Computed values

HSE06 predicts that arsenic in an interstitial position in diamond cubic Si (Fd-3m, #227) (charge 0, spin 1/2, about Cs symmetry, nucleus: Si with 4 Si at 2.36 to 2.39 Å, 3.04 Å from the atom with the most spin, mean of 2 alike) (remark: the isotropic part lacks core polarization) has a weakest principal silicon-29 hyperfine coupling of -60.6 MHz, a ²⁹Si principal hyperfine coupling constant (intermediate in magnitude) of -61.5 MHz and a ²⁹Si A-tensor eigenvalue of greatest magnitude of -65.0 MHz.
HSE06 predicts that a phosphorus dopant on a silicon site in beta-Si3N4 (charge -2, spin 1/2, about C1 symmetry, nucleus: Si with 4 N at 1.72 to 1.75 Å, 2.89 Å from the atom with the most spin, mean of 2 alike) (remark: this charge is never the stable one; the isotropic part lacks core polarization) has a weakest principal silicon-29 hyperfine coupling of -30.5 MHz, a ²⁹Si principal hyperfine coupling constant (intermediate in magnitude) of -31.0 MHz and a ²⁹Si A-tensor eigenvalue of greatest magnitude of -36.6 MHz.
HSE06 gives interstitial N in 3C-SiC (F-43m) (3C polytype, charge +2, spin 1/2, about C2v symmetry, nucleus: Si with 3 C at 1.83 to 1.86 Å and 1 N at 1.85 Å, 1.85 Å from the atom with the most spin, mean of 2 alike) (remark: the isotropic part lacks core polarization) a weakest principal silicon-29 hyperfine coupling of 10.1 MHz, a ²⁹Si principal hyperfine coupling constant (intermediate in magnitude) of 10.6 MHz and a ²⁹Si A-tensor eigenvalue of greatest magnitude of 10.9 MHz.